{"compound": "C", "system": "2D form, biaxial in-plane strain ε = +0.8%", "method": "LCBOP (force field)", "strain-induced change in total energy [meV/atom]": 4.099, "mean in-plane 2D stress (positive = tensile) [N/m]": 3.060}
{"compound": "tetragonal BaSrTi2O6", "space_group": "P4/mmm", "method": "DFT (PBEsol)", "remark": "doubtful", "hole effective mass (harmonic mean over directions) [m_0]": 1.143}
{"compound": "tetragonal HgBa2CoO4", "space_group": "P4/mmm", "system": "-0.75% [100] uniaxial strain", "method": "DFT (PBEsol)", "DOS within ~0.2 eV of EF [states/eV per atom]": 0.361, "spin polarisation near the Fermi level [%]": -51.08, "max. atomic spin moment ms [Bohr magnetons]": 1.579, "strain-induced change in total energy [meV/atom]": 0.339, "uniaxial stress (tension positive) [GPa]": -0.850}
{"compound": "rhombohedral PdAu", "space_group": "R-3m", "system": "under biaxial strain of +2.4% in the (10-10) plane", "method": "EAM (force field)", "strain-induced change in total energy [meV/atom]": 9.171, "mean in-plane stress σ∥ (positive = tensile) [GPa]": 3.744}
{"compound": "rhombohedral Fe3AsO7", "space_group": "R3m", "method": "CHGNet 0.3.0 (machine-learned potential)", "elastic tensor component C44 [GPa]": 35.31, "Poisson's ratio (Voigt–Reuss–Hill average)": 0.352, "isotropic aggregate VP [km/s]": 5.552, "isotropic aggregate VS [km/s]": 2.652, "elastic Debye temperature θD [K]": 380.0}
{"compound": "orthorhombic Sc2GaN3", "space_group": "Immm", "system": "at 20 GPa", "method": "DFT (PBE)", "minimum optical phonon frequency ω_min at the Γ point (imaginary modes negative) [cm⁻¹]": 159.9, "orientationally averaged electronic relative permittivity εr,∞": 9.547, "polarization-averaged long-wavelength refractive index": 3.090}
{"compound": "hexagonal CoSi", "space_group": "P63/mmc", "system": "from an initial WZ structure", "method": "DFT (r2SCAN)", "remark": "doubtful: it includes the strain energy of another functional's geometry", "ΔE (vs. P213 phase) [meV/atom]": 701.8}
{"compound": "trigonal HfSnSSe3", "space_group": "P3m1", "method": "PBE+D3(BJ)", "crystallographic density Dx [g/cm^3]": 6.427, "avg. NN distance rNN [Å]": 2.650, "lattice parameter along the a axis [Å]": 3.740, "lattice parameter c [Å]": 12.07, "average distance from the Hf site to its 6 nearest neighbors [Å]": 2.620}